DFT results

Crystal, System, Method, Remark, Si(attacked)–N(leaving) distance [angstrom], Distance between the attacked Si and the attacking H of the molecule [angstrom], Interatomic distance between the reacting molecule's attacking H and the migrating H [angstrom], Distance between the leaving-group nitrogen and the transferring hydrogen [angstrom]
Si2N2O (amorphous), "reaction Si-N + H2 → Si-H + H-N of one molecule with one Si-N bond, reaction product for a single bond of length 1.77 Å selected for low TS energy, target Si bound to 4 N, departing N bound to 3 Si at 120° and 132° from the bond", r²SCAN+rVV10, a learned potential made the glass, 2.84, 1.45, 1.96, 1.02